## N interstitial at the coincidence-site-lattice interface between RuAl(110) and Ta-terminated TaN(0001) with the WC structure, one solute per 1.51 nm² of interface, lattice-matched at 6:10 surface cells with a 24.7° twist, mismatch strain of 1.6% and -0.5% taken up by TaN
r2SCAN meta-GGA results
remark: not checked against measurements; an idealized interface, with no sites tried inside the TaN; its electronic state is unsure; the host has moments that may be an artifact; the conductor would break within itself first
free surface segregation energy, bulk RuAl interstitial site → TaN fracture surface (negative when surface-bound): -3.36 eV

## interstitial N at the coincidence interface of RuAl(110) with N-terminated TiN(111), one solute atom per 1.64 nm², matched at 13:21 surface cells, rotated by 11.3°, TiN strained by 1.7% and -1.2%
r2SCAN meta-GGA results
remark: not checked against measurements; an idealized interface, with no sites tried inside the TiN; the host has moments that may be an artifact
E_seg,FS (interstitial site in bulk RuAl, solute on the RuAl fracture surface, negative if favourable): -1.35 eV